We ran rev-vdW-DF2 on N diffusion into the Ir(100) surface (1.7 N atoms/nm², from its most stable site up to 2.15 Å deep to that 2.15 to 4.3 Å deep) (remark: not checked against measurements; the real surface reconstructs, unlike this one; the saddle leads to a state with a displaced host atom; not the effective barrier, as the route passes a lower minimum that would trap the atom) and found that its energy of the saddle point relative to the starting site, without zero-point energy is 2.54 eV.
When an O atom (bonded to 4 In; 2.48 Å from the defect) at an O vacancy (charge 0; the missing O was bonded to 4 In; nearest metals In at 1.4 Å, In at 2.1 Å, In at 2.2 Å, In at 2.5 Å and In at 3.8 Å) in a-In–Ga–Zn–O with cation ratio In:Ga:Zn = 10:1:1 is calculated with HSE06 on r²SCAN geometries (remark: such values missed their lab check; a learned potential made the glass; it may ionize in a larger cell), the ¹⁷O C_Q is -1.98 MHz.
When a pair made of Mg replacing Si and Li in an interstitial position in low quartz (SiO2) (net spin 1 μB at charge 0 and 0 μB at charge -1) is calculated with DFT-HSE06 (remark: such values missed their lab check), the E_rel (q = 0, from the q = -1 geometry) is 0.98 eV, the S_HR in charge state 0, from the geometry of charge state -1 is 19, the effective vibrational quantum ħΩ at charge 0 along the generalized coordinate Q between charge states 0 and -1 is 41 meV, the E_rel (q = -1, from the q = 0 geometry) is 1.48 eV, the S_HR in charge state -1, from the geometry of charge state 0 is 26 and the effective vibrational quantum ħΩ at charge -1 along the generalized coordinate Q between charge states 0 and -1 is 49 meV.
When ZnO [P63mc] (wurtzite structure, under a constant hydrostatic pressure of 8 GPa, in shear on (0001) along [1-100], other stresses relaxed, stress and strain counted from the hydrostatic state) is calculated with DFT-r2SCAN (remark: on a k-mesh that may miss the band edges), the theoretical band gap at 0% shear strain is 1.30 eV, the theoretical band gap at 1.4% shear strain is 1.30 eV, the theoretical band gap at 3.5% shear strain is 1.29 eV, the theoretical band gap at 7% shear strain is 1.26 eV, the theoretical band gap at 10.5% shear strain is 1.23 eV and the theoretical band gap at 14% shear strain is 1.21 eV.
When Be-doped tetragonal (P42/nmc) Hf0.5Zr0.5O2 with Be on 3.12% of cation sites and compensating vacancies on 1.56% of O sites (clamped to the polar phase's (111) plane at -2% biaxial strain, in its own lowest orientation, one quasi-random Zr16Hf15BeO63 cell) is calculated with r²SCAN+rVV10 (remark: this method missed its lab check; the tetragonal cell is distorted, and is tetragonal only on average), the total energy relative to the ferroelectric orthorhombic (Pca2_1) film is -2.1 meV per formula unit.
When a pair made of La replacing Zr and N replacing O in monoclinic ZrO2 (charge +3, spin 1/2, on the O site with 3 Zr at a mean 2.09 Å, about C1 symmetry, nucleus: Zr with 7 O at 2.02 to 2.30 Å and 1 N at 2.58 Å, 2.58 Å from the atom with the most spin) is calculated with PBEsol on HSE06 geometries (remark: the isotropic part lacks core polarization), the axial hyperfine parameter b of ⁹¹Zr (defined by A∥ = a + 2b) is -1.54 MHz.
We ran DFT-PBEsol on the (7 -1 1) face of Ni [Fm-3m] (unreconstructed, vicinal to (100)) (remark: not checked against measurements) and found that its vacuum work function is 4.93 eV.
We ran DFT-r2SCAN on a Ga atom (bonded to 5 O; to 4 O without the defect; 3.74 Å from the defect) at an O vacancy (charge +2; the missing O was bonded to 2 Ga and 1 Zn; nearest metals Zn at 2.0 Å, Ga at 2.2 Å, Ga at 2.9 Å, Zn at 3.3 Å and Ga at 3.5 Å) in amorphous gallium zinc oxide with an atomic Ga:Zn ratio of 1:1 (remark: such values missed their lab check; a learned potential made the glass) and found that its ⁷¹Ga quadrupolar coupling constant C_Q is -17.9 MHz and its asymmetry parameter η of the electric field gradient tensor is 0.69.
When Co on Si's site in Si2N2O [Cmc21] (net spin 6 μB at charge +1 and 5 μB at charge 0) is calculated with DFT-HSE06 (remark: such energies were too low in their lab check), the E_em for electron capture at q = +1 (vertical, if radiative) is 5.68 eV and the vertical photoionisation energy for hole release from charge state +1 is 0.92 eV.
When a Zn atom (bonded to 4 O; 2.74 Å from the defect) at an O vacancy holding two H (charge +2; as one H on metal and a hydroxyl; the missing O was bonded to 2 Ga and 1 Zn; nearest metals Ga at 1.8 Å, Ga at 1.9 Å, Zn at 2.6 Å, Zn at 3.2 Å and Ga at 3.4 Å) in a-In–Ga–Zn–O with cation ratio In:Ga:Zn = 1:3:6 is calculated with LAK on r²SCAN geometries (remark: such values missed their lab check; a learned potential made the glass), the ⁶⁷Zn quadrupole coupling C_Q (eQV_zz/h) is 19.3 MHz.
We ran DFT-r2SCAN on an O atom (bonded to 3 Ga; 3.84 Å from the defect) at an O vacancy holding one H (charge -1; as H on metal; the missing O was bonded to 1 In and 2 Ga; nearest metals Ga at 1.6 Å, In at 1.7 Å, Ga at 2.2 Å, Ga at 3.3 Å and In at 3.4 Å) in amorphous indium gallium oxide with an atomic In:Ga ratio of 1:5 (remark: not checked against measurements; a learned potential made the glass; metals trap two of the electrons, and in HSE06 such forms are almost never as stable as charge +1; includes a lasting rearrangement of the glass; without the cell's charged background, about 0.2 eV higher per unit of positive charge; with the core hole its sign may differ) and found that its O 1s BE shift (initial state only) vs. mean O BE of the defect-free film is 0.93 eV and its initial-state ΔBE(O 1s) vs. the same atom without the defect is 0.23 eV.
We ran DFT-HSE06 on interstitial O near the interface of amorphous SiO2 on amorphous InGaZnO4 (model 2) (5.2 Å into the amorphous InGaZnO4 from interface 2, bonded to 1 O at charge +2, bonded to 1 Si + 2 Zn at charge -2) (remark: one site in one model; the defect moves or rebonds away from this site; its depth differs with its charge; this method missed its lab check; includes rebonding) and found that its mass-weighted displacement ΔQ between charge states 0 and -2 is 27.1 amu^½ Å.